First-principles data

Crystal, Space group, Case, Functional, Remark, Energy of formation [eV/atom]
SnIr3O8, #71, -, r²SCAN+rVV10, -, -1.17
Ni12AlSb3, P4/mmm, -, r²SCAN+rVV10, -, -0.19
AgAuGa2S4, P2221, -, HSE06, doubtful: it includes the strain energy of another functional's geometry, -0.53
K3RbPbP2, #160, -, r²SCAN, -, -0.20
CaAg2GeS3Se, #4, -, PBEsol, -, -0.70
PtPdCdIn, Pmmm, -, r²SCAN, -, -0.48
NaBa2PtO6, P4/mmm, -, PBEsol, -, -1.34
Sc4PtNi2Ga, R-3m, -, vdW-DF-cx, -, -0.74
P2Te3, C2/m, -, PBEsol+D3(BJ), -, 0.10
Cd2SnSiP4, I-4, -, HSE06, -, -0.20
Cs4Se2TeS3, Cc, P1 order with 38% unlike pairs, HSE06, doubtful: a label or description may not fit the structure that was computed, -0.87
PtTaF6, #225, -, PBEsol, -, -2.15
Fe2NiPdTe8, #12, -, GAM, doubtful: it includes the strain energy of another functional's geometry, 0.26
MgZrPd2, #194, -, HSE06, -, -0.77
Na2ScSbSe2S2, P2/m, -, HSE06, -, -1.25
ordered NaBr0.5I0.5, #166, -, LDA, -, -1.67